Calculated properties

LDA run on ordered Sn0.25Si0.75C(11-20) surface (P3m1, #156), t_film = 6.4 Å finished: CBM depth below vacuum = 4.7 eV
PBEsol run on In2GeSiO7 (Cm, #8) finished: calculated VBM–CBM gap = 2.5 eV
r2SCAN run on Cd4TeS3 (Pm-3m) finished: calculated VBM–CBM gap = 0.0 eV
PBE+D3(BJ) run on PtSSe (P21/m, #11) (remark: doubtful) finished: DOS within ~0.2 eV of E_F = 0.152 states/eV per atom
LDA run on Co2NiSi6 (I4/mmm), neutral Si interstitial, 45-atom cell finished: DOS within ~0.4 eV of E_F = 0.223 states/eV per atom
LDA run on ordered InSe0.5S0.5 (R3m, #160) (remark: doubtful: it includes the strain energy of another functional's geometry) finished: heat of formation = -0.5 eV/atom
PBE+D3(BJ) run on GeSi2N4(010) surface (P21/m, #11), t_film = 7.4 Å finished: valence band maximum below the vacuum level = 5.8 eV
rSCAN run on Sb2S3, sheet, under -0.5% of biaxial strain in its plane finished: CBM depth below vacuum = 5.0 eV
PBE0@PBE run on hafnon (hafnium silicate), (110) face, t_film = 9.4 Å finished: CBM depth below vacuum = 2.6 eV
PBEsol run on Ag2CdTiO4 (P-3m1, #164), zirconium incorporated on the titanium sublattice, substitution level 1/4 finished: lattice parameter a = 3.175 angstrom, unit-cell parameter c = 12.63 angstrom, average of the 6 shortest interatomic distances from the doping site = 2.111 angstrom, per-atom volume change ΔV/V_0 = 2.797 %
r2SCAN+rVV10 run on ordered PbS0.25Se0.75(110) surface (P4/mmm, #123), t_film = 9.1 Å finished: CBM depth below vacuum = 3.6 eV
PBE+D3 run on lithium oxide(111) surface (Fm-3m, #225), t_film = 10.7 Å finished: CBM depth below vacuum = 0.8 eV
rev-vdW-DF2 run on 1T-PtSe2 (P-3m1), sheet, 1 layer finished: heat of formation = -0.3 eV/atom
PBEsol run on niobium, (111)-oriented film, thickness t ≈ 8 Å finished: DOS within ~0.2 eV of E_F = 1.294 states/eV per atom
PET-MAD-S 1.6 (machine-learned potential) run on ordered AlP0.75As0.25 (Cm, #8) finished: isotropic shear modulus μ (Hill approximation) = 45.56 GPa, E_Hill = 114.0 GPa
optB88-vdW run on NbW3Se2S2Te4 (Pm, #6), iodine incorporated on the tellurium sublattice (site 2 of 4), 25% I substitution finished: DOS within ~0.4 eV of E_F = 0.474 states/eV per atom